Simulation summary

## tetragonal MgPtGa3 (I4mm, tetragonal)
r²SCAN results
nearest neighbours (Pt–Ga): 2.46 Å
nearest neighbours (Mg–Pt): 2.83 Å